First-principles data

We ran LDA on Na2ClBr [R-3m] and found that its average volume per atom is 22.3 Å³/atom.